First-principles data

## Rh7Mg4Sb6 in Im-3m, No. 229
r2SCAN results
interband part of Im ε(ω) at a photon energy of 3 eV: 12
interband part of Im ε(ω) at a photon energy of 5 eV: 9.4